Calculated properties

formula	symmetry	system	method	remark	result
gas-phase addition pathway from MoO2F2 + HCl to MoO(OH)ClF2	-	-	transition-state theory with Eckart tunneling on PBE0-D3(BJ)//ωB97X-D3(BJ)	not checked against measurements; part of the path wasn't followed, so the barrier may be higher; may be far slower at low pressure	log10 k at 100 °C (high-pressure limit, k in cm³ molecule⁻¹ s⁻¹) -19.6; log10 k at 200 °C (high-pressure limit, k in cm³ molecule⁻¹ s⁻¹) -18.3; log10 k at 300 °C (high-pressure limit, k in cm³ molecule⁻¹ s⁻¹) -17.4; log10 k at 400 °C (high-pressure limit, k in cm³ molecule⁻¹ s⁻¹) -16.7
gas-phase reaction e + SnCl(NH2)2 → Sn(NH2)2 + Cl⁺ + 2e	-	-	PBE0-D3(BJ)//ωB97X-D3(BJ)	not checked against measurements	0 K thermochemical limit for the reaction 15.15 eV
the reaction SiF2I* → SiF2* + I* on Si-terminated NbSi2(10-12)	-	-	r²SCAN+rVV10//rev-vdW-DF2	the same calculation in rev-vdW-DF2 missed its lab check	E_TS − E_IS, with the adsorbed reactant as initial state 0.12 eV
EI fragmentation pathway PbH + e⁻ → Pb⁺ + H + 2e⁻ (gas phase)	-	-	CCSD(T)//ωB97X-D3(BJ)	not checked against measurements	0 K thermochemical limit for the reaction 8.92 eV
cubic cadmium(II) telluride	#216	non-dissociated 60° dislocation, Burgers vector 1/2⟨110⟩, line along ⟨110⟩, glide plane (111), core structure: glide set, with a 5/7 ring and a single period, dipole array with cores 22 Å apart	r2SCAN	the same calculation in HSE06 missed its lab check	highest occupied level relative to the bulk VBM, over both cores (bulk band gap 1.17 eV) 0.72 eV; lowest unoccupied state above the bulk valence band maximum, over both dislocation cores, for a bulk band gap of 1.17 eV 1.08 eV
clean (0001) facet of Ru	-	reaction C6H9* + H2 → hexyne + H* at a full inhibitor layer of 3-hexyne (bound by hexyne → C6H9* + ½ H2; 3.2 per nm²), 1.57 nm² supercell	r²SCAN+rVV10	this method missed its lab check on layers' densities and losses; a barrierless path may exist; a higher saddle may lie on the way	transition-state energy referenced to the reactants at infinite separation -0.48 eV; largest on-path barrier, referenced to a local minimum along the path 0.48 eV
aqueous conversion of [Pb(C2H3O2)(H2O)3]⁺ (roughly square pyramidal, singlet, ligand bound by 2 carboxyl O) to [Pb(C2H3O2)(H2O)4]⁺ (square pyramidal, singlet, ligand bound by 1 carboxyl O)	-	balanced by liquid water; ligand, in any protonation state: acetate	ωB97M-V/SMD//B3LYP-D4 with no outer waters	not checked against measurements	standard free energy change ΔG° at 25 °C 15.4 kJ/mol
Si(100)-(2×1), with one Cl on each dimer atom	-	etch step (*Si)2SiCl2 → the surface without it + SiCl2(g) (SiCl2 leaving; once the site has reacted with 1 Cl2), 1.18 nm² cell	HSE06-D3(BJ)//r²SCAN+rVV10	not checked against measurements; includes the strain of a crowded layer	energy of reaction to the adsorbed products, desorption energy not included 1.37 eV
the aqueous cleavage of the Ge-O bond of Ge(OH)3-OGeH3 (a cluster model of GeO2) by HF	-	3 further explicit waters, etchant at 1 mol/L, associative path	PBE0-D3(BJ)/SMD//B3LYP-D4	this method missed its lab check	Gibbs energy change ΔG for forming the prereaction complex from the separated reactants at 25 °C 11.7 kJ/mol; first transition-state Gibbs energy referenced to infinitely separated reactants (germanium–fluorine bond formation and 2 hydrogen transfers, 25 °C) 44.9 kJ/mol; Gibbs energy change from the separated reactants to the first intermediate (adduct) at 25 °C 20.1 kJ/mol; ΔG(IM2) relative to isolated reactants (adduct, T = 25 °C) 12.8 kJ/mol; TS3 free energy vs. free reactants (Ge-O bond rupture, 25 °C) 26.8 kJ/mol; Gibbs free energy change from the separated reactants to the product complex at 25 °C 16.1 kJ/mol
free-standing TiO2(001) thin film (rutile, P42/mnm, 5 cation layers)	-	pristine surface	r²SCAN+rVV10	not checked against measurements	surface stress component parallel to the 4.58 Å lattice vector (positive = tensile) 1.12 N/m; in-plane surface stress normal to the 4.58 Å lattice vector (positive = tensile) 1.12 N/m; magnitude of the surface stress f_xy (x along the 4.58 Å cell edge) 2.30 N/m
gaseous YO(OH)	-	name: hydroxooxoyttrium	ωB97M-V without VV10//ωB97X-D3(BJ)	not checked against measurements	mean static electronic polarizability volume α′ 6.28 Å^3
a free-standing (001) film of 6 cation layers cut from tetragonal (P42/nmc) HfO2	-	indexed on a 3.6 × 3.6 × 5.2 Å cell, with 2 × (O replaced by NH) on each face per 25 Å² cell	HSE06 on r²SCAN+rVV10 geometries	not checked against measurements; it may have no barrier to the lower form; sensitive to the arrangement of H; only metastable	absolute vacuum-level difference between the two surfaces 0.00 eV; ΔIP vs. bare film (bulk VBM reference, mean of both surfaces) -1.89 eV
NH3-covered Ru/Si-terminated RuSi(110) in the CsCl structure	-	surface cell area 0.97 nm²	rev-vdW-DF2	at best metastable in rev-vdW-DF2	work function at an adsorbate density of 7.2 nm⁻² 2.49 eV; average Bader charge per adsorbate at a coverage of 7.2 nm⁻² -0.04 e
hexagonal LaCu2	#191	-	TASK	not checked against measurements	total Fermi surface area, summed over both spins 26.9 Å⁻²; mean Fermi velocity v_F 6.82 ×10⁵ m/s; density of states at the Fermi level 0.532 states/(eV atom)
InGaZnO4 with an amorphous structure	-	10 O atoms (those within 4 Å of the defect) at interstitial H (charge -1; as H on metal; nearest metals Ga at 1.5 Å, Zn at 2.3 Å, Ga at 2.5 Å, Ga at 2.9 Å and Zn at 3.0 Å)	r2SCAN	not checked against measurements; a learned potential made the glass; the structure isn't a minimum in HSE06; usually not the lowest form at this charge; without the cell's charged background, about 0.2 eV higher per unit of positive charge	site-averaged initial-state O 1s CLBE shift relative to the same sites without the defect 0.06 eV
6R-calcium disilicide	-	-	r2SCAN	not checked against measurements	ballistic conductance per unit area across the (0001) plane 0.100 ×10¹⁵ S/m²; ballistic conductance per unit area across the (10-10) plane 0.180 ×10¹⁵ S/m²; ballistic conductance per unit area across the (11-20) plane 0.179 ×10¹⁵ S/m²; ballistic conductance per unit area across the (10-11) plane 0.181 ×10¹⁵ S/m²; ballistic conductance per area, mean over all planes 0.165 ×10¹⁵ S/m²
cubic copper	#225	cleavage along a (111) plane decorated with H interstitials, Γ_H = 9.04 nm⁻² (1 per 2 primitive 2D cells), cell charge q = 0, cleaved between atomic planes spaced by 2.06 Å	r²SCAN+rVV10 on r²SCAN geometries	not checked against measurements	change in unrelaxed cleavage energy per H atom with respect to the pristine crystal -0.60 eV; critical stress σ_c for rigid cleavage, estimated at the r²SCAN peak-stress opening 18.9 GPa; estimated change in peak cohesive stress (σ_max − σ_max,pure)/σ_max,pure at the r2SCAN peak-traction opening -21.5 %
amorphous Si3N4, surface groups: 4.3 NH2/nm² + 4.3 NH/nm²	-	reaction Ru(PhEt)(Et-chd) → Ru(PhEt)* + Et-chd (Ru(PhEt)(Et-chd) = (1-ethyl-1,4-cyclohexadiene)(ethylbenzene)ruthenium), 1.16 nm² supercell	HSE06-D3(BJ)//r²SCAN+rVV10	r2SCAN+rVV10 missed its lab check on barriers; a lower path may exist; an approximate top, which may be no true saddle; its edge-sharing tetrahedra may be unusually reactive; one patch of a glass that a learned potential made; the slab has a lower form	transition-state energy referenced to the reactants at infinite separation 0.81 eV
amorphous In-Zn-O with In:Zn = 1:2	-	O atom (bonded to 1 In and 3 Zn; 3.95 Å from the defect) at an O vacancy (charge 0; the missing O was bonded to 2 In and 2 Zn; nearest metals In at 2.0 Å, Zn at 2.0 Å, Zn at 2.1 Å, In at 2.4 Å and Zn at 3.4 Å)	r2SCAN	such values missed their lab check; a learned potential made the glass; it may ionize in a larger cell	electric quadrupole coupling constant C_Q of the O-17 nucleus 1.26 MHz; EFG tensor asymmetry 0.70
aluminium nitride	-	substitutional gold impurity at the aluminum site (AuAl), charge state -2, free-carrier scattering neglected, defect concentration 1 × 10²⁰ cm⁻³	HSE06 (partly with r²SCAN force constants) + T-matrix and Boltzmann transport	the same calculation in r2SCAN missed its lab check on dopants that give free carriers; the defect's scattering is probably a little low; from a small supercell, whose images affect the defect strongly	mean phonon-defect scattering rate τ⁻¹ at 2 THz from the force-constant perturbation V_K alone 0.82 ns⁻¹; mean phonon-defect scattering rate τ⁻¹ at 3 THz from the force-constant perturbation V_K alone 250 ns⁻¹; mean phonon-defect scattering rate τ⁻¹ at 4 THz from the force-constant perturbation V_K alone 23 ns⁻¹; mean phonon-defect scattering rate τ⁻¹ at 6 THz from the force-constant perturbation V_K alone 84 ns⁻¹; mean phonon-defect scattering rate τ⁻¹ at 8 THz from the force-constant perturbation V_K alone 150 ns⁻¹; mean phonon-defect scattering rate τ⁻¹ at 12 THz from the force-constant perturbation V_K alone 150 ns⁻¹
amorphous In-Ga-Zn oxide (In:Ga:Zn = 1:2:1)	-	O atom (bonded to 2 In and 2 Zn; 3.65 Å from the defect) at an O vacancy (charge +2; the missing O was bonded to 1 In, 1 Ga and 1 Zn; nearest metals Zn at 2.1 Å, Ga at 2.7 Å, In at 2.9 Å, Zn at 3.4 Å and Ga at 3.5 Å)	LAK on r²SCAN geometries	such values missed their lab check; a learned potential made the glass; includes a lasting rearrangement of the glass	electric quadrupole coupling constant C_Q of the O-17 nucleus 1.36 MHz
the gas-phase dissociation Ta(NtBu)(NEt2) → Ta(NtBu) + NEt2	-	-	B2GP-PLYP-D3(BJ)//ωB97X-D3(BJ)	not checked against measurements	bond dissociation energy at 0 K 3.89 eV
gaseous GaCl2(Me-amd)⁻	-	doublet, rearranged, anion of: dichloro(N,N'-dimethylacetamidinato)gallium	ωB97X-D3(BJ)	-	shortest Ga–Cl distance 2.264 Å; shortest Ga–N distance 1.950 Å
tetragonal GeSi3	#115	substitutional lithium impurity at the germanium site (LiGe), atomically ordered alloy	DD-RSH-CAM	a charge may not be stable; this method missed its lab check	lowest value of q among the stable charge states -2 e